Simulation summary

## OH⁻ attack on a GaCl2(H2O)-OGa(OH)2(H2O) cluster representing Ga2O3 with Ga–O bond rupture in aqueous medium, 3 more waters included explicitly, 1 mol dm⁻³ etchant, proceeds by hydrolysis
PBE0-D3(BJ)/SMD//B3LYP-D4 results
remark: this method missed its lab check; includes the metal's uptake of water; the metal may hold too few waters; forms with a further bridge, which can be much lower, were left out
Gibbs free energy of association of the separated reactants into the reactant complex at 25 °C: -64.4 kJ/mol
Gibbs free energy of activation for Ga–O bond cleavage at 25 °C relative to the separated reactants: -32.2 kJ/mol
G_rel of the product complex (25 °C, reference: infinitely separated reactants): -56.5 kJ/mol

## the aqueous oxidation of the Ge-Si bond of Ge(SiH3)(OH)F-SiH3 (a cluster model of SiGe) by H2O2, 3 further explicit waters, etchant at 1 mol/L, multistep oxidation
LC-ωPBE-D3(BJ)/SMD//B3LYP-D4 results
remark: this method missed its lab check
Gibbs free energy of association of the separated reactants into the reactant complex at 25 °C: 21.0 kJ/mol
free energy at 25 °C of the 1st intermediate, before bond scission, taking the separated reactants as zero: 77.8 kJ/mol
G_rel of Int2 (bond cleaved without replacement, T = 25 °C, isolated reactants as zero): 52.0 kJ/mol
Gibbs energy of the third transition state relative to the separated reactants (Ge-O forms, O-O breaks and 3 H transfers, 25 °C): 107.3 kJ/mol
G_rel of the product complex (25 °C, reference: infinitely separated reactants): -429.1 kJ/mol

## H2PO4⁻ attack on a Si(CH3)(OH)2-NHSiH3 cluster representing SiCN with Si–N bond rupture in aqueous medium, extra explicit waters: 3, etchant: 1 M, mechanism: associative
LC-ωPBE-D3(BJ)/SMD//B3LYP-D4 results
remark: this method missed its lab check
Gibbs free energy of association of the separated reactants into the reactant complex at 25 °C: 10.5 kJ/mol
free energy of the Si–O bond-forming transition state TS1 relative to the isolated reactants at 25 °C: 65.3 kJ/mol
ΔG(separated reactants → intermediate adduct) at 25 °C: 19.2 kJ/mol
Gibbs energy at 25 °C of the second transition state, where the silicon–nitrogen bond breaks, referenced to infinitely separated reactants: 23.2 kJ/mol
G_rel of the product complex (25 °C, reference: infinitely separated reactants): -16.4 kJ/mol

## Ge–O bond cleavage in Ge(OH)3-OSiH3 (a cluster model of SiGe oxide) by aqueous OH⁻, extra explicit waters: 2, etchant: 1 M, mechanism: associative
ωB97M-V/C-PCM//B3LYP-D4 results
remark: this method missed its lab check
Gibbs free energy of association of the separated reactants into the reactant complex at 25 °C: -27.4 kJ/mol
Gibbs free energy of the first transition state (Ge-O bond formation and H transfer) relative to the separated reactants at 25 °C: -4.3 kJ/mol
ΔG(separated reactants → intermediate adduct) at 25 °C: -52.9 kJ/mol
Gibbs energy at 25 °C of the second transition state, where the germanium–oxygen bond breaks, referenced to infinitely separated reactants: -23.8 kJ/mol
G_rel of the product complex (25 °C, reference: infinitely separated reactants): -42.7 kJ/mol